First-principles data

LDA predicts that a neutral Ti monovacancy (16-fold site) in rhombohedral Ti4V9 (space group R-3m, no. 166) (periodic cell with 52 atoms) has a density of states within about 0.4 eV of the Fermi level of 1.525 states/eV per atom.

BEEF-vdW predicts that Co substituting for Fe in FeGa5 (space group I4/mcm) (1 in 8) has a density of states within about 0.4 eV of the Fermi level of 0.553 states/eV per atom, a spin polarisation near the Fermi level of -32.71 % and a largest spin moment on one atom of 1.159 μB.

PBEsol predicts that the orthorhombic Au3Ag4 (010) surface (space group Immm, no. 71) (thickness t = 10.2 Å) has a surface energy of 1.17 J/m2.

BEEF-vdW gives a thin film exposing the (110) face of ScHfZn2 (around 9 Å in thickness) a work function of 4.18 eV.

PBEsol gives hexagonal BaCu2Al (space group P63/mmc, no. 194) a calculated band gap of 0.00 eV.

PBEsol+DMFT gives Ga on the Ni site in a sheet of Sn2NiF6 (1/4 substitution) a largest lasting moment of a d shell in the paramagnet of 1.944 μB and a largest instantaneous moment of a d shell of 1.961 μB.

r2SCAN gives tetragonal La5GaSe4 (space group I4/m, no. 87) a volume of 29.2 Å³/atom.

r2SCAN predicts that monoclinic VMo3Ge5Si3 (space group Pm, no. 6) has a lattice constant a of 6.248 Å, a lattice constant b of 3.367 Å and a lattice constant c of 8.524 Å.